Simulation summary

OH-terminated m-ZrO2(-111) (4.5 bridging OH nm⁻²), C atom (bonded to 3 H and C) of intact adsorbed EtSH, θ = 0.75 nm⁻²
functional: PBEsol ΔSCF on r2SCAN+rVV10 geometries
remark: its lab check passed, but had no case like this; at best metastable, as a reacted form is lower
C 1s binding energy (referenced to the vacuum level of the adsorbate-free surface, calibrated to one measured line): 290.04 eV

clean, distorted cubic TaN(100) surface, C atom (bonded to 3 H and Si, and to Ta of the surface; one of 2 alike) of intact adsorbed SiMe3(NHSiMe3), θ = 0.65 nm⁻²
functional: RPBE ΔSCF on r2SCAN+rVV10 geometries
remark: its lab check passed, but had no case like this; the thin slab distorts; the surface is metastable, as it has a lower form; the slab is probably too thin, so it may be 0.4 eV off; at best metastable, as a reacted form is lower; the hole is probably overscreened in this small cell
BE(C 1s) relative to the Fermi edge with single-line experimental calibration: 285.38 eV